[ωB97M-V//ωB97X-D3(BJ)] dissociative (e,2e) ionization of gas-phase Ga(CF₃) to Ga⁺ and neutral CF₃ (remark: not checked against measurements): E_th (thermochemical, 0 K) = 8.75 eV